First-principles data

[r2SCAN] Rh6IrPd (P4/mmm): C_abs/V of a small sphere in water (400–700 nm) = 6.5 μm²/μm³, C_abs/V of a small sphere in water (700–1350 nm) = 1.4 μm²/μm³
[r2SCAN] PdBr3F (C2/m): C_abs/V of a small sphere in water (400–700 nm) = 30 μm²/μm³, C_abs/V of a small sphere in water (700–1350 nm) = 6.1 μm²/μm³